Computed values

crystal; space group; method; result
Ag16Ga8AlB7O32; I-4; r2SCANh; formation energy from the elements -1.53 eV per atom
YTh2N2; P-3m1; DFT (r2SCAN); B0 96 GPa